Computed values

LAK on r2SCAN geometries run on amorphous InGaZnO4, Zn atom (bonded to 4 O at 1.92 to 2.07 Å), defect-free, quenched sample 5 (remark: such values missed their lab check; a learned potential made the glass) finished: quadrupole coupling C_Q of ⁶⁷Zn = -16.3 MHz